formula; case; theory; remark; result
gas-phase Cl-loss channel [CH2ClBr]⁺ → [CH2Br]⁺ + Cl; -; ωB97M-V//ωB97X-D3(BJ); not checked against measurements; fragmentation energy at 0 K 1.52 eV
Ga2O3 (amorphous); "Ga atom (neighbours O at 1.85, 1.85, 1.87 and 1.87 Å; nearest metal Ga at 2.89 Å), no defects, quench #1"; HSE06 ΔSCF on r2SCAN geometries; "not checked against measurements; a learned potential made the glass"; Ga 2p core-level binding energy shift relative to the Ga average in the defect-free film 0.28 eV
clean (101) facet of anatase-phase TiO2; ordered monolayer of the alcohol C12H26O (R-OH → RO* + H*, R = dodecyl, H* on a surface anion), packing density 5.17 molecules/nm², 2 per supercell; optB88-vdW on rev-vdW-DF2 geometries; "this kind of calculation missed its lab check; such changes were mostly too negative; protons moved, so the layer isn't quite the equation's product"; vacuum level shift ΔE_vac on coating, excluding band bending -1.82 eV
Si2N2O on (001)-oriented Si; model's only Si atom bonded to three O and one N in the amorphous Si2N2O in a stack; PBEsol on HSE06 geometries; "atoms' shifts narrowly missed their lab check; one small model of the interface; the frozen core made Si's shifts 12% too large in test molecules; includes this model's interface dipole"; initial-state Si 2p binding-energy shift (relative to the mean line inside the Si) 1.16 eV